the gas-phase dissociative electron attachment e⁻ + GeHBr2 → GeBr2⁻ + H was studied in ωB97M-V//ωB97X-D3(BJ) (remark: not checked against measurements), where its thermochemical threshold E_th(0 K) equals -0.30 eV.
N2 adsorbed on the ScSi (010) face terminated by scandium and silicon (c axis shortest, b axis longest) was studied in r2SCAN+rVV10//rev-vdW-DF2 (remark: the same calculation in rev-vdW-DF2 missed its lab check), where its adsorption energy, with more negative values meaning stronger binding equals -0.73 eV and its reaction energy of formation from gaseous NH3 and gaseous H2 equals 1.26 eV.
the reaction MoH2Cp2* → MoHCp2* + H* on Mo(321) was studied in r2SCAN+rVV10//rev-vdW-DF2 (remark: this method puts whole depositions too far uphill), where its ΔE of reaction with adsorbates at infinite separation equals -1.23 eV.
Within r2SCAN with HSE06 band edges, an Er substitutional on Hf in baddeleyite-type HfO2 (atoms exchanged with reservoirs of the pure elements) (remark: the guest's 4f shell is frozen; not checked against measurements) is found to have a defect formation energy with E_F halfway between the VBM and CBM of 0.91 eV and a thermodynamically stable charge state at E_F = E_VBM + E_g/2 of -1 e.
Within ωB97M-V/SMD//B3LYP-D4, the aqueous scission of the silicon–nitrogen bond in Si(CH3)(OH)2-NHSiH3 (a molecular model for SiCN) by HF in the presence of H3O⁺ (associative mechanism, 3 additional explicit waters, preformed etchant complex at 1 mol/L) (remark: this method missed its lab check; in ωB97M-V/SMD it lies below a neighboring minimum, so is no barrier from that side) is found to have a G(TS2) − G(separated reactants) for H transfer at 25 °C of -8.3 kJ mol⁻¹ and a TS3 free energy vs. free reactants (H transfer with Si-N bond rupture, 25 °C) of -8.6 kJ mol⁻¹.
Within r2SCAN + one-dimensional multiphonon theory with HSE06 coupling, P on Al's site in alpha-Al2O3 (R-3c) (net spin 0 μB at charge 0 and 1 μB at charge -1) (remark: from an extrapolated curve; such values missed their lab check badly, and real capture can be far faster) is found to have a σ_n (direct multiphonon, 300 K, q = 0) of 1.6e-17 cm².
Within TASK on r2SCAN geometries, Ge (Fd-3m) with Sb on 0.463% of the Ge sites (2.0×10²⁰ cm⁻³) (periodic array of neutral dopants, at the undoped r2SCAN lattice, no spin-orbit coupling, conduction band edge taken at L) (remark: not checked against measurements) is found to have a free-electron density normalized to the dopant density (n/N_dop) of 1.
Within r²SCAN, Si segregated at the Σ7 (21-30)[0001] symmetric tilt grain boundary in hcp Ru (solute coverage of one atom per 0.61 nm²) (remark: this method missed its lab check) is found to have an energy change on moving the solute from a substitutional site in bulk Ru to the most stable segregation site of -1.37 eV.
Within r²SCAN, interstitial N in wurtzite GaN (P63mc) (charge +2, C1 but nearly Cs symmetry, local vibrational mode: the 3rd highest of 3, an asymmetric Ga-N-Ga stretch, in a phonon gap) (remark: its lab check passed, but had no case like this) is found to have a harmonic vibrational frequency of 382 cm^-1 and a harmonic vibrational frequency with the defect's ¹⁴N replaced by ¹⁵N of 373 cm^-1.
c-C(CHCH3)CHCHCHCH/Ni(111) was studied in rev-vdW-DF2 (remark: this method missed its lab check), where its adsorption energy, with more negative values meaning stronger binding equals -2.83 eV and its reaction energy of formation from gaseous CH4 and gaseous H2 equals 5.45 eV.
Within PBEsol, an ordered alloy with As on 1 of 8 Si sites in Si (Fd-3m) (neutral Si7As cell of symmetry P-43m, in shear on (111) along [11-2], other stresses relaxed) is found to have a true (Cauchy) shear stress when sheared by 1.4% of 0.34 GPa, a true (Cauchy) shear stress when sheared by 3.5% of 0.72 GPa, a true (Cauchy) shear stress when sheared by 7% of 1.23 GPa, a true (Cauchy) shear stress when sheared by 10.5% of 1.78 GPa, a true (Cauchy) shear stress when sheared by 14% of 2.11 GPa and a true (Cauchy) shear stress when sheared by 17.5% of 2.67 GPa.
Within r2SCAN + a Boltzmann size-effect model, AuCu3-type YSn3 ((111) surface orientation, [10-1] transport direction, no grain boundaries, purely diffuse surface scattering) (remark: not checked against measurements; its bulk resistivity comes from a calculation that missed its lab check; the phonons aren't converged) is found to have a square-wire resistivity at 295 K and 5 nm linewidth of 44.8 uOhm cm, a square-wire resistivity at 295 K and 10 nm linewidth of 36.0 uOhm cm and a square-wire resistivity at 295 K and 20 nm linewidth of 31.9 uOhm cm.